Formula; Symmetry; Case; Method; Result
Na2IrF6 (sodium hexafluoroiridate(IV)); #162; -; r2SCAN+rVV10; calculated band gap 0.4 eV
AgCu2LaBi2; P-3m1; -; WC; density of states within about 0.2 eV of the Fermi level 0.135 states/eV per atom
Ge3Cl2Br4; #164; biaxial ε∥ = +2.4%, (0001) plane; r2SCAN+rVV10; strain normal to the (0001) plane -2.399 %
BeP2; P21/c; +1% biaxial strain in the (010) plane, other dimensions held; r2SCAN; "hole mass (harmonic mean over directions) 0.437 m_e; energy relative to the unstrained cell 2.086 meV/atom; mean in-plane stress, positive in tension 2.083 GPa"